| formula | system | method | remark | log10 of the pseudo-first-order rate constant in s⁻¹ at 100 Pa of co-reactant and 200 °C | log10 of the pseudo-first-order rate constant in s⁻¹ at 100 Pa of co-reactant and 300 °C | log10 of the pseudo-first-order rate constant in s⁻¹ at 100 Pa of co-reactant and 400 °C |
|---|---|---|---|---|---|---|
| gas-phase reaction GeH4 + H2O → GeH3(OH) + H2 | - | transition-state theory on CCSD(T)//PBE0-D3(BJ) | not checked against measurements; the barrier from the reactants' complex may be much higher | -19.1 | -15.0 | -12.1 |
| gas-phase reaction RhCp(C2H4)2 + NH3 → Rh(NH2)(C2H4)2 + CpH | - | transition-state theory on r2SCAN-D4//PBE0-D3(BJ) | not checked against measurements; the saddle lies below the separated products; the barrier from the reactants' complex may be much higher | -13.9 | -11.2 | -9.2 |
| the gas-phase reaction WCl6 + HF → WFCl5 + HCl | - | transition-state theory on ωB97M(2)//PBE0-D3(BJ) | not checked against measurements; the barrier from the reactants' complex may be much higher | -6.0 | -4.3 | -3.1 |
| gas-phase reaction AlMe3 + NH3 → AlMe2(NH2) + CH4 | - | transition-state theory on r2SCAN-D4//PBE0-D3(BJ) | not checked against measurements; the barrier from the reactants' complex may be much higher | 2.4 | 2.5 | 2.6 |
| gas-phase reaction ZrMe4 + NH3 → ZrMe3(NH2) + CH4 | - | transition-state theory on ωB97M(2)//PBE0-D3(BJ) | not checked against measurements; the barrier from the reactants' complex may be much higher | -0.7 | 0.1 | 0.6 |
| gas-phase reaction Y(EtCp)3 + H2O → Y(EtCp)2(OH) + EtCpH | - | transition-state theory on PBE0-D3(BJ) | not checked against measurements; the saddle lies below the separated products; the barrier from the reactants' complex may be much higher | 1.7 | 1.7 | 1.8 |
| gas-phase reaction BiPh3 + HF → BiPh2F + C6H6 | - | transition-state theory on ωB97M(2)//PBE0-D3(BJ) | not checked against measurements; the barrier from the reactants' complex may be much higher | -6.0 | -4.5 | -3.4 |
| the gas-phase reaction TiEt4 + HF → TiEt3F + C2H6 | - | transition-state theory on ωB97M(2)//ωB97M-V | not checked against measurements; the reactants first form a complex; the barrier from the reactants' complex may be much higher | 3.0 | 2.8 | 2.7 |
| gas-phase reaction InMe3 + H2O → InMe2(OH) + CH4 | - | transition-state theory on ωB97M-V//PBE0-D3(BJ) | not checked against measurements; the barrier from the reactants' complex may be much higher | -1.9 | -1.0 | -0.4 |
| gas-phase reaction V(OEt)4 + NH3 → V(NH2)(OEt)3 + EtOH | - | transition-state theory on PBE0-D3(BJ) | not checked against measurements; the barrier from the reactants' complex may be much higher | -4.3 | -3.2 | -2.5 |
| the gas-phase reaction InEt2(hmds) + NH3 → InEt2(NH2) + SiMe3(NHSiMe3) | hmds: bis(trimethylsilyl)amido | transition-state theory on PBE0-D3(BJ) | not checked against measurements; the saddle lies below the separated products; the barrier from the reactants' complex may be much higher | 1.7 | 1.8 | 1.8 |
| gas-phase reaction AsH3 + NH3 → AsH2(NH2) + H2 | - | transition-state theory on ωB97M(2)//PBE0-D3(BJ) | not checked against measurements; the barrier from the reactants' complex may be much higher | -24.6 | -19.7 | -16.2 |